Simulation summary

[r2SCAN+rVV10] clean Ge(001)-2×1, reaction Ge2H6(g) → Ge2H5* + H* (dissociative adsorption; Ge2H5 goes to the Sn atom and H to the Ge atom) at neighbouring atoms of two dimers in one row (bare Ge and bare Sn), 2.56 nm² cell: Ge-Sn internuclear distance across the new bond in the optimized product structure = 2.61 Å, H-Ge internuclear distance across the new bond in the optimized product structure = 1.55 Å